{"compound": "Ni4Yb2AsP3", "space_group": "Amm2", "method": "r²SCAN", "Debye temperature ΘD from the average sound velocity [K]": 387.5}